| compound | symmetry | case | method | result |
|---|---|---|---|---|
| LaCu6Si2 | P4/mmm | (112) surface | r²SCAN | E_ads(H) from r2SCAN -0.436 eV; CO adsorption energy using the regularized-restored SCAN (r²SCAN) functional -1.28 eV; atomic hydrogen adsorption energy minus CO adsorption energy from the r²SCAN meta-GGA 0.85 eV |
| Zr5Te4 | I4/m, no. 87 | (1 1 0) slab | r²SCAN | E_ads(H) from r2SCAN -0.74 eV |
| AlVCo2 | Fm-3m, no. 225 | (1 1 0) slab, slab: large | r²SCAN | E_ads(H) from r2SCAN -0.94 eV; OH adsorption energy using the regularized-restored SCAN (r²SCAN) functional -1.38 eV; atomic hydrogen adsorption energy minus OH adsorption energy from the r²SCAN meta-GGA 0.44 eV |
| Pb2Pd | I4/mcm, no. 140 | (1 1 0) slab | r²SCAN | E_ads(H) from r2SCAN -0.04 eV; CO adsorption energy using the regularized-restored SCAN (r²SCAN) functional -0.79 eV; atomic hydrogen adsorption energy minus CO adsorption energy from the r²SCAN meta-GGA 0.75 eV |